Simulation summary

According to r²SCAN, the recoil ejection of H from the surface of Si0.5Ge0.5(100)(2×1) with one H at each end of every dimer, after taking up 0.8 × 10¹⁴ HCl/cm² (T = 0 K, cell area A = 1.22 nm², outward recoil ⊥ surface, H bound to 1 surface Ge, height −0.41 Å relative to the topmost atom) (remark: Bader's method divides the host's own bonds unreliably) has an avg. Bader charge (bonded Ge neighbors, pre-kick) of 0.13 e.

At the r²SCAN level, the recoil ejection of F from the surface of clean Ge(100)-p(2×2) (buckled dimers) + 4.7 HF/nm² (F recoil perpendicular to and away from the surface, outermost site, 1 F–Ge surface bond, cell area 1.28 nm², 0 K) (remark: Bader's method divides the host's own bonds unreliably) shows an avg. Bader charge (bonded Ge neighbors, pre-kick) of 1.25 e.